* aluminate sodalite Sr4Al6O12Se: DFT-r2SCAN stiffness matrix element C11 122 GPa, stiffness matrix element C12 71.2 GPa, stiffness matrix element C44 42.8 GPa
* MgPt2Cu (P4/mmm, no. 123): DFT-r2SCAN (remark: metallic, and in good metals electrons carry most of the heat) B/G ratio 2.46, longitudinal speed of sound 4.39 km s⁻¹, transverse elastic wave velocity vt 2.25 km s⁻¹, Debye-averaged speed of sound 2.52 km s⁻¹, ΘD 309 K, amorphous limit of the lattice thermal conductivity 0.84 W/m·K
* Li5OsO6 (C2/m, no. 12), 189Os Mössbauer spectroscopy: DFT-r2SCAN Os isomer shift relative to a ¹⁸⁹Ir source -1.93 mm/s
* KTl(HF2)2 (I422, no. 97): DFT-r2SCAN band-gap shift per unit pressure -87.6 meV/GPa, calculated band gap volume deformation potential 2.80 eV, calculated aV (lowest direct gap) 1.49 eV, bulk modulus B 32.0 GPa
* NbCoNi6 (C2/m, no. 12): DFT-r2SCAN density of electronic states at εF 0.80 per eV per atom
* Hf6C3O2N (C2/m): DFT-r2SCAN mean Bader effective charge QB of Hf 1.98 e, mean Bader effective charge QB of C -2.28 e, mean Bader effective charge QB of O -1.52 e, mean Bader effective charge QB of N -1.99 e
* Ba2Sn2Sb2As (C2/m, no. 12): r2SCAN+rVV10 Bader volume averaged over Ba sites 29.1 Å³, Bader volume averaged over Sn sites 28.2 Å³, Bader volume averaged over Sb sites 43.1 Å³, Bader volume averaged over As sites 34.5 Å³
* Sr2Pt4ZnAs3 (P-4m2, no. 115): DFT-r2SCAN Zn quadrupolar coupling constant CQ (absolute value) 7.60 MHz, highest pure quadrupole resonance frequency of zinc 2.28 MHz
* KAgMgF4 (I4mm, no. 107): DFT-r2SCAN Mg–F nearest-neighbor distance 1.95 Å, Ag–F nearest-neighbor distance 2.41 Å, K–F nearest-neighbor distance 2.47 Å
* Rb2Au2P2S6 (C2/m, no. 12): DFT-HSE06 calculated smallest direct gap 2.65 eV, calculated SOC-corrected band gap 2.49 eV, calculated minimum direct band gap with spin-orbit coupling 2.55 eV
* Ba3Ca2Mg7 (R-3m, no. 166): DFT-r2SCAN shortest Mg–Mg distance 3.22 Å, Ca–Mg nearest-neighbor distance 3.38 Å, Ba–Mg nearest-neighbor distance 3.77 Å, Ba–Ca nearest-neighbor distance 3.90 Å
* YTi2Nb (P4/mmm): DFT-r2SCAN reflectivity (450 nm) 53 %, reflectivity (550 nm) 52 %, reflectivity (633 nm) 53 %, reflectivity (650 nm) 53 %
* Pt3Zn (Cmmm, no. 65): DFT-r2SCAN 5d-projected local density of states at the Fermi level per eV per platinum atom 0.82, 3d-projected local density of states at the Fermi level per eV per zinc atom 0.006
* Sc5Mg2Pd2In (P4/mbm, no. 127): DFT-r2SCAN reflectivity (450 nm) 49 %, reflectivity (550 nm) 53 %, reflectivity (633 nm) 51 %, reflectivity (650 nm) 52 %
* Ba5AuP (P21/m, no. 11): r2SCAN+rVV10 stiffness matrix element C46 -1.3 GPa
* ZrCuAl (Imm2, no. 44): DFT-r2SCAN mean ε2 over 800–2500 nm (interband only, no Drude term) 30
* Na2Fe3Cl8 (R-3, no. 148): r2SCAN+U ΔHf -1.5 eV atom⁻¹
* Ti2AuGa (P4/mmm, no. 123): DFT-r2SCAN mean Bader effective charge QB of Ti 1.19 e, mean Bader effective charge QB of Au -1.28 e, mean Bader effective charge QB of Ga -1.09 e
* Ca2CdN2 (I4/mmm, no. 139): DFT-r2SCAN electron band mass 0.85 m₀
* ZnNi2O4 (I41/a, no. 88): r2SCAN+U density of states effective mass for electrons 1.8 m₀, conduction-band effective DOS at room temperature 6e+19 cm^-3, energy separation to the next conduction band of the same spin 0.01 eV, separation between the spin-up and spin-down conduction band minima 1.53 eV, hole mass 1.7 m₀, hole DOS mass mdh 1.8 m₀
* C20H19Br (Pc, no. 7): r2SCAN+rVV10 convex hull distance ΔE_hull 152 meV per atom, cohesive energy 5.01 eV atom⁻¹, ρ_calc 1.52 g cm⁻³
* Mg4Ir2SnGe (P-6m2, no. 187): DFT-r2SCAN plasma frequency ωp 4.85 eV, rms band velocity at the Fermi level 6.93 ×10⁵ m/s, electrical resistivity times electron MFP 16.6 ×10⁻¹⁶ Ω m², lowest Drude plasma frequency 1.89 eV, highest plasma frequency ωp in any direction 5.79 eV, best-axis ρλ 12.3 ×10⁻¹⁶ Ω m²
* Ca2CuTaO6 (P21/m): DFT-r2SCAN mean Bader effective charge QB of Ca 1.61 e, mean Bader effective charge QB of Cu 1.32 e, mean Bader effective charge QB of Ta 2.98 e, mean Bader effective charge QB of O -1.25 e
* Lu2CoGe2 (C2/m, no. 12): DFT-r2SCAN mean Bader effective charge QB of Lu 1.56 e, mean Bader effective charge QB of Co -0.78 e, mean Bader effective charge QB of Ge -1.17 e
* Y2Ni4IrGa3 (P-4m2): DFT-r2SCAN Y-site Vzz -1.91 ×10²¹ V/m², EFG asymmetry (Y) 0.31
* Sc4Zr3TaN8 (R-3m, no. 166): DFT-r2SCAN density of electronic states at εF 0.26 per eV per atom
* C13H15N3O3 (Cc, no. 9): r2SCAN+rVV10 Bader volume averaged over C sites 8.9 Å³, Bader volume averaged over H sites 5.2 Å³, Bader volume averaged over O sites 16.9 Å³, Bader volume averaged over N sites 15.2 Å³
* Ba2AgPuO6 (I4/m, no. 87): r2SCAN+U convex hull distance ΔE_hull 0.0 meV per atom, ρ_calc 7.52 g cm⁻³
* Sr2YbPaO6 (R-3m, no. 166): r2SCAN shifted to the HSE06 gap direct absorption edge (α = 1 μm⁻¹) 4.85 eV, calculated onset–gap separation (E_onset − E_gap) 0.18 eV, direct absorption edge (α = 10 μm⁻¹) 6.17 eV, 589 nm absorption coefficient due to k-conserving transitions 0.00 per μm, ideal solar cell efficiency for a 0.5 μm thick absorber with direct absorption only 0.0 %
* Sc2Pd6Al (R-3m, no. 166): DFT-r2SCAN Pd quadrupolar coupling constant CQ (absolute value) 151 MHz, highest pure quadrupole resonance frequency of palladium 45.1 MHz, Al-site Vzz -2.86 ×10²¹ V/m², EFG asymmetry (Al) 0.00, Al quadrupolar coupling constant CQ (absolute value) 10.1 MHz, highest pure quadrupole resonance frequency of aluminum 3.04 MHz
* La2Ni5Pt5 (Pmmm): DFT-r2SCAN volume magnetization μ0M 0.20 T, spin polarisation at the Fermi level -41 %
* Ca2Ir2ZnSn3 (Cm, no. 8): DFT-r2SCAN lightness in the CIE L*a*b* color space 73, redness (a*) 1, CIE b* 4, C* (CIELAB color) 4